formula, symmetry, case, theory, Cr³⁺ ⁴T2 band energy [eV], energy of the ⁴T1(F) ligand-field band of trivalent chromium [eV]
ScAlF₆, "Fm3̄m, No. 225", "ion: Cr3+, site: Sc", NEVPT2, 1.72, 2.68
wolframite-type GaTaO4, P2/c, -, NEVPT2, 2.00, 3.02
Ga2(SeO4)3, R-3, "ion: Cr3+, site: Ga", NEVPT2, 1.85, 2.83